{"formula": "FE Hf0.5Zr0.5O2(111) (Pca2_1) between (111)-oriented platinum plates with no voltage across them", "case": "6 cation planes thick, ordered alloy, fcc Pt strained to fit the film, abrupt single-domain model, polarization counted from cubic fluorite, with Ta in place of all the outermost cations and 1/2 O added for each outermost cation at its top interface, polarized away from the top interface", "xc": "LDA on r2SCAN+rVV10 geometries", "remark": "the same calculation in HSE06 missed its lab check; an electrode reconstructed", "EC − EF at the interface that the polarisation points away from [eV]": 1.55, "electron barrier height for polarization directed toward the interface [eV]": 2.01, "hole barrier height for polarization directed away from the interface [eV]": 2.39, "Φp (P pointing toward the interface) [eV]": 1.93}
{"formula": "rearranged bare (0001) surface of β-Si3N4 after bromine replaces 4.0 nitrogen atoms per square nanometer in a ratio of 3 Br to one N", "case": "1.50 nm² supercell", "xc": "r2SCAN+rVV10", "remark": "a rebuilt layer, which a real surface needn't reach", "Q_Bader (mean) of added Br bound to 1 Si [e]": -0.70, "mean Br-Si bond length for added bromine bonded to 1 Si [Å]": 2.197}
{"formula": "β-ZrF4(100) carrying one extra ZrF4 formula unit", "case": "ligand transfer F* + AlCl(CH3)2 → Cl* + AlF(CH3)2, which hands Cl to the added Zr atom (originally bonded to 6 F; already with 1 Cl in place of as many F), 1.54 nm² supercell", "xc": "RPBE//r2SCAN+rVV10", "remark": "not checked against measurements", "binding energy of the reactant on the surface before reaction (negative if bound) [eV]": -0.60, "energy of reaction between the separated reactants and the separated products [eV]": 0.38, "final-state energy before desorption, relative to the separated reactants [eV]": -0.48, "desorption energy of the volatile product [eV]": 0.86, "overall reaction energy for the lowest-energy surface structure found, separated reactants to separated products [eV]": 0.19}
{"formula": "AlN", "case": "Tc on the Al site (Tc_{Al}), charge +1, spin 1/2, about Cs symmetry, nucleus: N with 1 Tc at 1.90 Å and 3 Al at 1.92 to 1.95 Å, 1.9 Å from the atom with the most spin", "xc": "r2SCAN on HSE06 geometries", "quadrupolar coupling constant CQ for nitrogen-14 [MHz]": 0.75, "atomic spin population (Voronoi partitioning) [electrons]": 0.081}